compound & symmetry & system & method & remark & result & measured \\
\hline
PdNi₃ & Pmmm, no. 47 & - & SevenNet-0 (machine-learned potential) & - & bulk modulus 203 GPa & - \\
Sc₂PtZn (1 1 0) & Fm3̄m, no. 225 & 4.6 Å slab & PBEsol & - & density of states N(E) averaged over approximately E_F ± 0.2 eV 1.109 states/eV per atom & - \\
La₂Zn₆Pb₃Si & P6̄m2, no. 187 & - & r²SCAN & doubtful: the cell and its end members may not have kept one structure & mixing energy relative to LaZn₃Si₂ and LaZn₃Pb₂ in the P6/mmm structure 20.53 meV/atom & - \\
CdZnO₂ & R3m, no. 160 & neutral cadmium vacancy, 28-atom supercell, referenced to the pure elements & PET-OMat-S (machine-learned potential) & - & energy of formation 4.57 eV & - \\
wurtzite CdTe & P63mc & (10-10) surface, 4.0 Å film & HSE06@PBE & - & electron affinity 3.45 eV & CdTe (F-43m): electron affinity = 4.28 eV (p-type) \\
TiCrN₂ (1 1 0) & P4/mmm, no. 123 & 8.3 Å slab & PBEsol & - & surface energy 1.40 J m-2 & - \\
CrMnTe₂ (112̄0) & P3̄m1, no. 164 & 8.4 Å slab & LDA & - & workfunction 4.43 eV & - \\
Zn₄Se₂TeS (1 0 0) & I4̄2m, no. 121 & 5.7 Å slab & HSE06@PBE & - & theoretical E_g (direct) 3.070 eV & - \\
HfZrS₂Se₂ & Cm, no. 8 & - & MACE-MPA-0+D3(BJ) (machine-learned potential) & - & formation enthalpy -1.52 eV/atom & - \\
SnGeSb₄Te₈ & C2/m, no. 12 & neutral tellurium-on-antimony antisite (site 2 of 2), 42-atom supercell, referenced to the pure elements & rVV10 & - & energy of formation 0.86 eV & - \\
MgO & Fm-3m & (001) surface, 4.3 Å film & PBE & - & electron affinity 1.98 eV & MgO (Fm-3m): electron affinity = 1.2 eV \\
Cr₆CdGe & Pm3̄, no. 200 & - & PBEsol & - & volume per atom 12.4 Å³/atom & - \\
HfTi₃O₈ & Immm, no. 71 & neutral titanium vacancy (site 2 of 2), 36-atom supercell & PBE+U & doubtful: the moment doesn't fit the electron count, so bands are partly filled on this k-mesh & total spin moment per cell 3.759 Bohr magnetons; highest spin moment of any atom 0.807 Bohr magnetons & - \\
A-lanthanum oxide (112̄0) & - & 7.8 Å slab & r²SCAN & - & surface energy 1.11 J m-2 & - \\
SnSiGe₂ & P3m1, no. 156 & indium incorporated on the tin sublattice (site 3 of 3), 1 out of 9 & PET-MAD-S 1.6 (machine-learned potential) & - & substitutional energy 0.02 eV & - \\
ReCoB (1 0 0) & Pnma, no. 62 & 5.6 Å slab & r²SCAN & - & workfunction 5.29 eV & - \\
CdHgZn₃S₅ (112̄0) & R3m, no. 160 & 3.9 Å slab & PBE & - & electron affinity 3.31 eV & - \\
ScTaC₂ & R3̄m, no. 166 & - & PBEsol & - & lowest zone-center optical phonon frequency (negative if imaginary) 193.3 cm^-1 & - \\
WCrAl₁₀ & P312, no. 149 & - & PBE & - & density of states N(E) averaged over approximately E_F ± 0.4 eV 0.251 states/eV per atom & - \\
alpha-tin selenide & - & two-dimensional structure, 1 layer thick & rev-vdW-DF2 & doubtful & CBM effective mass 0.12 mₑ & - \\
ScAlO3 & R3c & - & PBE & - & bulk modulus 182 GPa & ScAlO3 (orthorhombic perovskite, Pnma): bulk modulus = 232 GPa (298 K) \\
Al₁₃Os₄ & C2/m, no. 12 & cadmium incorporated on the aluminum sublattice (site 1 of 7), dopant: Cd, 7.69% & PBE & - & density of states N(E) averaged over approximately E_F ± 0.4 eV 0.273 states/eV per atom & - \\
Bi4S4I3Cl & Pm & - & r²SCAN+D3(BJ) & - & CBM effective mass 0.43 mₑ & - \\
GeSi3C & Cm & - & PBEsol & - & formation enthalpy 0.24 eV/atom & - \\
greenockite (cadmium sulfide) & - & gold incorporated on the cadmium sublattice, 1 out of 18 & PBE+D3 & doubtful: it includes the strain energy of another functional's geometry & substitutional energy 2.43 eV & - \\
MoReS4 & Pm & sheet, 2 layers & LDA+SOC & - & density of states N(E) averaged over approximately E_F ± 0.2 eV 0.481 states/eV per atom & - \\
LiPd₂Sb & Fm3̄m, no. 225 & - & MACE-MPA-0 (machine-learned potential) & - & volume per atom 16.2 Å³/atom & - \\
barium hexafluorogermanate & R3̄m, no. 166 & aluminum incorporated on the germanium sublattice, +1.6% biaxial strain in the (0001) plane, 1/4 doping & PBE+D3(BJ) & - & total spin moment per cell 0.999 Bohr magnetons; highest spin moment of any atom 0.142 Bohr magnetons & - \\
antifluorite sodium selenide (1 1 0) & Fm3̄m, no. 225 & 14.5 Å slab & r²SCAN & - & electron affinity 2.25 eV & - \\
SiGe3O8 & P3 & - & PBE & - & CBM effective mass 0.52 mₑ & - \\
Nb & Im-3m & (110) surface, 11.7 Å film & LDA & doubtful: it includes the strain energy of another functional's geometry & surface energy 2.41 J m-2 & Nb (Im-3m): mean surface energy = 2.1 J/m² (high temperature, printed temperature unit doubtful) \\
orthorhombic tridymite (silica) & C222₁, no. 20 & (1 1 0) face, 4.4 Å slab & PBE & - & ionization potential 8.32 eV & SiO2 (amorphous): ionisation energy = 9.4 eV \\